Simulation summary

SevenNet-l3i5+D3(BJ) (machine-learned potential) run on NbSe2Br2 (space group P-1, No. 2) finished: lowest optical phonon at the zone centre (negative if imaginary) = 57.70 cm⁻¹